face-centered cubic Co by CHGNet 0.3.0 (machine-learned potential) -> polycrystalline longitudinal elastic wave velocity vl 4.473 km/s, isotropic aggregate VS 2.244 km/s, θD from elastic constants 339.4 K; vs measured: Debye temperature 410 K (cubic); Co (P63/mmc): longitudinal speed of sound 5.73 km/s (298 K); Co (hcp, P63/mmc): transverse speed of sound 3037 m/s (polycrystal)
KCdCl3 (Pm-3m) by PET-OMAD-S (machine-learned potential) -> polycrystalline longitudinal elastic wave velocity vl 4.088 km/s, isotropic aggregate VS 2.085 km/s, θD from elastic constants 230.7 K
rock-salt ScN (Fm-3m, No. 225), on the lattice of HfN by PET-OMAD-S (machine-learned potential) -> polycrystalline longitudinal elastic wave velocity vl 9.600 km/s, isotropic aggregate VS 6.035 km/s, θD from elastic constants 879.8 K; vs measured: unstrained ScN (Fm-3m): Debye temperature 721 K
ZnAg3 (Pm-3m, No. 221) by PET-OMAD-S (machine-learned potential) -> polycrystalline longitudinal elastic wave velocity vl 3.970 km/s, isotropic aggregate VS 1.915 km/s, θD from elastic constants 254.9 K
C15 Pt2Na by DFT-PBE -> polycrystalline longitudinal elastic wave velocity vl 4.122 km/s, isotropic aggregate VS 2.316 km/s, θD from elastic constants 292.1 K
rock-salt AlAs (Fm-3m) by PET-MAD-S 1.6 (machine-learned potential) -> polycrystalline longitudinal elastic wave velocity vl 5.781 km/s, isotropic aggregate VS 3.308 km/s, θD from elastic constants 415.1 K; vs measured: AlAs (F-43m): longitudinal speed of sound 5.7 km/s (approximate, derived from GaAs/AlAs superlattice line frequencies with elastic model, along growth axis, Raman folded acoustic phonons); AlAs (cubic, F-43m): Debye temperature 417 K (300 K)
Sr2Si (Fm-3m, No. 225), on the lattice of Ca2Si by SevenNet-l3i5 (machine-learned potential) -> polycrystalline longitudinal elastic wave velocity vl 4.475 km/s, isotropic aggregate VS 1.557 km/s, θD from elastic constants 168.3 K
ScSi3 (Pm-3m, No. 221) by PET-OMat-S (machine-learned potential) -> polycrystalline longitudinal elastic wave velocity vl 5.661 km/s, isotropic aggregate VS 2.846 km/s, θD from elastic constants 380.8 K
YB6 (Pm-3m, No. 221) by PET-MAD-S 1.6 (machine-learned potential) -> polycrystalline longitudinal elastic wave velocity vl 8.757 km/s, isotropic aggregate VS 5.013 km/s, θD from elastic constants 779.7 K; vs measured: Debye temperature 570 K (diffraction, x-ray)
HgCsF3 (Pm-3m, No. 221), on the lattice of CsPbF3 by PET-MAD-S 1.6 (machine-learned potential) -> polycrystalline longitudinal elastic wave velocity vl 2.608 km/s, isotropic aggregate VS 1.493 km/s, θD from elastic constants 174.8 K
Ba2SnPbO6 (Fm-3m) by MACE-MPA-0+D3(BJ) (machine-learned potential) -> polycrystalline longitudinal elastic wave velocity vl 5.427 km/s, isotropic aggregate VS 3.055 km/s, θD from elastic constants 408.4 K
Lu4Sb3P (Pm-3m, No. 221) by DFT-PBEsol (remark: doubtful) -> polycrystalline longitudinal elastic wave velocity vl 3.933 km/s, isotropic aggregate VS 2.329 km/s, θD from elastic constants 261.6 K
Zn2C (Fm-3m, No. 225) by PET-MAD-S 1.6 (machine-learned potential) -> polycrystalline longitudinal elastic wave velocity vl 5.945 km/s, isotropic aggregate VS 3.218 km/s, θD from elastic constants 477.0 K
Fe4LaCe (F-43m, No. 216) by PET-OMat-S (machine-learned potential) -> polycrystalline longitudinal elastic wave velocity vl 3.410 km/s, isotropic aggregate VS 1.453 km/s, θD from elastic constants 191.4 K
OsZr (Pm-3m, No. 221) by MACE-MPA-0 (machine-learned potential) -> polycrystalline longitudinal elastic wave velocity vl 5.326 km/s, isotropic aggregate VS 2.797 km/s, θD from elastic constants 356.7 K
LiHg (Pm-3m), on the lattice of LiMg by PET-MAD-S 1.6 (machine-learned potential) -> polycrystalline longitudinal elastic wave velocity vl 1.752 km/s, isotropic aggregate VS 0.818 km/s, θD from elastic constants 100.7 K